Simulation summary

* removal of one fluorine atom from an isolated TiFCl₃ molecule to leave TiCl₃: ωB97M-V//ωB97X-D3(BJ) (remark: not checked against measurements) BDE at 0 K 5.26 eV
* the gas-phase dissociation GeMe4 → GeMe3 + CH3: r2SCAN-D4//ωB97X-D3(BJ) (remark: not checked against measurements) BDE at 0 K 3.17 eV
* gas-phase dissociation Ru(C2Me2)(CO)4 → Ru(CO)4 + MeC≡CMe, C2Me2: 2-butyne: ωB97M-V//ωB97X-D3(BJ) (remark: not checked against measurements) BDE at 0 K 1.09 eV
* the gas-phase dissociation SOF → SO + F: r2SCAN-D4//ωB97X-D3(BJ) (remark: not checked against measurements) BDE at 0 K 3.68 eV
* removal of one bromine atom from an isolated SiCl₂Br₂ molecule to leave SiCl₂Br: B2GP-PLYP-D3(BJ)//ωB97X-D3(BJ) (remark: not checked against measurements) BDE at 0 K 3.81 eV
* removal of one hydrogen atom from an isolated TaH₂Cl₂ molecule to leave TaHCl₂: r2SCAN-D4//ωB97X-D3(BJ) (remark: not checked against measurements) BDE at 0 K 2.94 eV
* gas-phase dissociation C5Me5H → C10H15 (SMILES [CH2]C1=C(C)C(C)C(C)=C1C) + H, parent molecule: pentamethylcyclopentadiene: PBE0-D3(BJ)//ωB97X-D3(BJ) (remark: not checked against measurements) BDE at 0 K 3.45 eV
* CuCl(PF₃) → CuCl + PF₃ (gas phase): ωB97M-V//ωB97X-D3(BJ) (remark: not checked against measurements) BDE at 0 K 1.45 eV